With rev-vdW-DF2//r²SCAN+rVV10, we obtain for the removal of one surface atom as GeF(g) on clean p(2×2)-reconstructed Ge(100) surface with asymmetric (buckled) dimers after uptake of 1.6 HF/nm² (cell area 1.28 nm²) (remark: not checked against measurements; an upper bound) a removal energy (at the easiest site found, with any ligands taken from the surface) of 4.10 eV. With rev-vdW-DF2//r²SCAN+rVV10, we obtain for the removal of one surface atom as SiH2(g) on Si(110), with one H on each top Si atom, after adsorbing 9.6 H per nm² (1.25 nm² cell) (remark: not checked against measurements; a rebuilt layer, which a real surface needn't reach; an upper bound) a removal energy (at the easiest site found, with any ligands taken from the surface) of 2.65 eV. With r²SCAN+rVV10, we obtain for the removal of one surface atom as GeO(g) on Si0.5Ge0.5(100)-(2×1), with one H on each dimer atom, after adsorbing 19.6 O per nm² (1.23 nm² cell) (remark: not checked against measurements; a rebuilt layer, which a real surface needn't reach; an upper bound; one random arrangement of the alloy) a removal energy (at the easiest site found, with any ligands taken from the surface) of 2.66 eV. With r²SCAN+rVV10, we obtain for the removal of one surface atom as Al(g) on initially clean Al(111) after adsorption of 4.8 O atoms per nm² (cell area 0.83 nm²) (remark: not checked against measurements; an upper bound) a removal energy (at the easiest site found, with any ligands taken from the surface) of 4.83 eV. With rev-vdW-DF2//r²SCAN+rVV10, we obtain for the removal of one surface atom as CuI(g) on initially clean Cu(111) after adsorption of 4.6 I atoms per nm² (cell area 0.66 nm²) (remark: not checked against measurements; an upper bound) a removal energy (at the easiest site found, with any ligands taken from the surface) of 4.12 eV. With RPBE//r²SCAN+rVV10, we obtain for the removal of one surface atom as WO2(g) on initially clean W(110) after adsorption of 10.6 O atoms per nm² (cell area 0.85 nm²) (remark: not checked against measurements; an upper bound) a removal energy (at the easiest site found, with any ligands taken from the surface) of 7.11 eV. Calculations on the removal of one surface atom as ZrF4(g) on hydroxylated monoclinic ZrO2(-111), with 4.5 bridging OH per nm², after replacing 4.5 OH per nm² by F (1.33 nm² cell) with rev-vdW-DF2//r²SCAN+rVV10 (remark: not checked against measurements; an upper bound) yield a removal energy (at the easiest site found, with any ligands taken from the surface) of 7.22 eV. Calculations on the removal of one surface atom as AlF3(g) on HF/AlN(10-10) (4.3 molecules nm⁻² adsorbed on the clean surface) (cell area 0.93 nm²) with rev-vdW-DF2//r²SCAN+rVV10 (remark: not checked against measurements; an upper bound) yield a removal energy (at the easiest site found, with any ligands taken from the surface) of 6.94 eV. With HSE06//r²SCAN+rVV10, we obtain for the removal of one surface atom as HfCl4(g) on rearranged m-HfO2(001) slab with HCl adsorbed on the bare surface at an areal density of 8.5 nm⁻² (cell area 1.05 nm²) (remark: not checked against measurements; a rebuilt layer, which a real surface needn't reach; an upper bound) a removal energy (at the easiest site found, with any ligands taken from the surface) of 1.51 eV. Calculations on the removal of one surface atom as H2O(g) on wurtzite ZnO(0001), hydroxylated (5.6 bridging OH nm⁻²), after HCl uptake of 3.7 nm⁻² (cell area 1.08 nm²) with RPBE//r²SCAN+rVV10 (remark: not checked against measurements; a rebuilt layer, which a real surface needn't reach; an upper bound; the polar slab has an unscreened field) yield a removal energy (at the easiest site found, with any ligands taken from the surface) of 0.77 eV. With HSE06//r²SCAN+rVV10, we obtain for the removal of one surface atom as SiCl4(g) on siloxane-bridged α-quartz SiO2(0001) with 2.8 HCl/nm² adsorbed on the bare surface (cell area 1.44 nm²) (remark: not checked against measurements; a rebuilt layer, which a real surface needn't reach; an upper bound) a removal energy (at the easiest site found, with any ligands taken from the surface) of 5.67 eV. Calculations on the removal of one surface atom as AlF3(g) on α-Al2O3(0001) (initially bare) after replacement of 7.3 O/nm² with 2 F per O (cell area 1.37 nm²) with HSE06//r²SCAN+rVV10 (remark: not checked against measurements; a rebuilt layer, which a real surface needn't reach; an upper bound) yield a removal energy (at the easiest site found, with any ligands taken from the surface) of 2.94 eV. With RPBE//r²SCAN+rVV10, we obtain for the removal of one surface atom as Ru(g) on initially bare RuAl(110), after adsorbing 16.0 S per nm² (1.00 nm² cell) (remark: not checked against measurements; a rebuilt layer, which a real surface needn't reach; an upper bound; its electronic state is in doubt; r2SCAN+rVV10's magnetism here may be an artefact) a removal energy (at the easiest site found, with any ligands taken from the surface) of 6.50 eV.